DFT results

[DFT-PBE] ordered Zr0.5Ti0.5WSi2 [Pm], +1.5% biaxial strain in the (001) plane, other dimensions held: mean nearest-neighbor separation = 2.565 angstrom, minimum first-shell distance around W = 2.603 angstrom, maximum first-shell W–neighbour separation r_max = 2.722 angstrom
[DFT-PBE] ordered Mg0.2Cd0.2Zn0.6O [R3m], +3% biaxial strain in the (10-10) plane, other dimensions held: mean nearest-neighbor separation = 2.052 angstrom, minimum first-shell distance around Cd = 2.213 angstrom, maximum first-shell Cd–neighbour separation r_max = 2.293 angstrom
[DFT-PBE] TiCo2Hg [Fm-3m], on the lattice of TiCo2Sn: mean nearest-neighbor separation = 2.637 angstrom, mean distance d_avg of the 8 nearest atoms from the Hg site = 2.637 angstrom
[DFT-PBE] Na5LiF6 [C2/m], -1.5% uniaxial strain along [100], other dimensions held: mean nearest-neighbor separation = 2.244 angstrom, minimum first-shell distance around F = 2.164 angstrom, maximum first-shell F–neighbour separation r_max = 2.371 angstrom